{"formula": "amorphous 5:1:6 indium-gallium-zinc oxide", "case": "O atom (of a hydroxyl; neighbours In at 2.14 Å (which has 6 O), In at 2.40 Å (5 O); H at 0.988 Å; 0.99 Å from the defect) at an O vacancy holding two H (charge +2; as one H on metal and a hydroxyl; the missing O was bonded to 2 In and 1 Ga; nearest metals Ga at 1.8 Å, In at 2.3 Å, In at 2.4 Å, Zn at 3.4 Å and Zn at 3.7 Å)", "xc": "LAK ΔSCF on r²SCAN geometries", "remark": "a learned potential made the glass; without the cell's charged background, about 0.2 eV higher per unit of positive charge", "O 1s core-level binding energy shift relative to the O average in the defect-free film [eV]": 1.07}